* amorphous InGaZnO4 surface model (OH coverage = 6.9 nm⁻²), band of the bend of OH bonded to Ga (the lower in wavenumber of 2 such; one mode per cell) at the reacting site after the step O-GaMe2* + H2O → O-GaMe(OH)* + CH4 (earlier: GaMe3 binds at O-H and loses Me as CH4), 1.2 nm² per periodic cell: r2SCAN+rVV10 (remark: such values missed their lab check in r2SCAN+rVV10; one small patch, and a learned potential made the glass; the product may have lower forms) harmonic vibrational wavenumber ν̃ 856 cm^-1
* H-saturated Si(100)-2×1 (two H per dimer, one on each Si), band of the symmetric C-H stretch of CH2 bonded to two C (one mode per cell) at the reacting site after the step Si-H* + Ru(EtCp)(dmpd) → Si-Ru(EtCp)* + Hdmpd (dmpd = 2,4-dimethylpentadienyl), 1.2 nm² per periodic cell: rev-vdW-DF2 (remark: the product may have lower forms) harmonic vibrational wavenumber ν̃ 2897 cm^-1
* ZB gallium monoarsenide, As_Ga–B_Ga complex, charge +2, Cs symmetry, local vibrational mode: the 3rd highest of 3: RPBE at r2SCAN's lattice harmonic vibrational frequency (64-site supercell, single k-point) 453 cm^-1
* α-cristobalite SiO2(101) with 4.9 single silanols per nm², band of the O-H stretch of OH bonded to Hf and Zr (one mode per cell) at the reacting site after the step Zr-O-H* + Hf(NMe2)4 → Zr-O-Hf(NMe2)3* + HNMe2 (earlier: ZrCl4 binds at O-H and loses Cl as HCl, then H2O replaces the grafted group's Cl with OH, releasing HCl (three times)), 1.6 nm² cell: r2SCAN+rVV10 (remark: such values missed their lab check in r2SCAN+rVV10; the product may have lower forms) harmonic vibrational wavenumber ν̃ 3825 cm^-1, 0→1 transition wavenumber (Morse oscillator estimate) 3637 cm^-1, harmonic vibrational frequency upon H-to-D isotopic substitution 2786 cm^-1
* 4H-SiC [P63mc], B on Si's site next to Mg on Si's site, 4H polytype, charge 0, C1 symmetry, local vibrational mode: the 2nd highest of 3, in a phonon gap: r2SCAN (remark: its lab check passed, but had no case like this; the ground state's spin is unsure) ω_harm 674 cm^-1, harmonic vibrational frequency with the defect's ¹¹B replaced by ¹⁰B 680 cm^-1
* hydroxylated m-HfO2(-111) surface (OH coverage: 2.3 nm⁻² terminal, 2.3 nm⁻² bridging), band of the bend of OH bonded to two Hf (the 3rd highest in wavenumber of 3 such; one mode per cell) at the reacting site after the step O-H* + Si2Cl6 → O-Si(SiCl3)Cl2* + HCl (SiCl3 = trichlorosilyl), 1.3 nm² per periodic cell: rev-vdW-DF2 (remark: such values missed their lab check in r2SCAN+rVV10; the product may have lower forms; less sure, as it couples to atoms that were held) harmonic vibrational wavenumber ν̃ 830 cm^-1
* cubic yttrium sesquioxide [Ia-3], N_O–Vac_Y complex, charge +1, C1 symmetry, local vibrational mode: the 2nd highest of 3 found about its light atoms, an asymmetric O-N-O stretch: PBEsol at r2SCAN's lattice (remark: its lab check passed, but had no case like this; the defect has a further local mode, which wasn't calculated) ω_harm 876 cm^-1
* (0001)-oriented β-Si3N4 with 6.0 NH2 and 6.0 NH surface species per nm², band of the rock of NH2 bonded to two Si (one mode per cell) at the reacting site after the step N-MoF5* + N2H4 → N-MoF4(NHNH2)* + HF (earlier: MoF6 binds at N-H and loses F as HF; one surface proton had also moved), 1.5 nm² per periodic cell: r2SCAN+rVV10 (remark: such values missed their lab check in r2SCAN+rVV10; the product may have lower forms; less sure, as it couples to atoms that were held) harmonic vibrational wavenumber ν̃ 747 cm^-1
* Ge(100)-(2×1), with one OH and one H on each dimer, and every OH on the same side of the row, band of the Ge-O stretch of OH bonded to Ge (2 modes per cell) at the reacting site after the step O-H* + HfCl4 → O-HfCl3* + HCl, 1.3 nm² cell: PBEsol (remark: the product may have lower forms) intensity-weighted centroid of the harmonic frequencies 635 cm^-1
* pristine Ru(0001), band of the Al-C stretch of CH3 bonded to Al (one mode per cell) at the reacting site before the step AlMe2* → AlMe* + Me* (earlier: AlMe3 monomer dissociates at its bond to Me), 1.0 nm² per periodic cell: rev-vdW-DF2 (remark: such values missed their lab check in r2SCAN+rVV10; one Me had left the Al atom beforehand, which the equation doesn't show; other bonds also changed, which the equation doesn't show) harmonic vibrational wavenumber ν̃ 640 cm^-1
* 2H-tungsten(IV) sulfide [P6_3/mmc], Vac_W–H_i complex, 2H polytype, at the measured lattice, charge 0, Cs symmetry, local vibrational mode: the 3rd highest of 3, a bend or wag of H across its bond to S: RPBE ω_harm 634 cm^-1
* adsorbate-free α-Al2O3(0001), band of the antisymmetric Si-C stretch of CH3 bonded to Si (mixed with the rock of CH3 bonded to Si; the lower in wavenumber of 2 such; one mode per cell) at the reacting site after the step SiMe2(NMe2)2 → SiMe2(NMe2)* + NMe2*, 1.4 nm² per periodic cell: PBEsol (remark: such values missed their lab check in r2SCAN+rVV10; other bonds also changed, which the equation doesn't show; the product may have lower forms) harmonic vibrational wavenumber ν̃ 680 cm^-1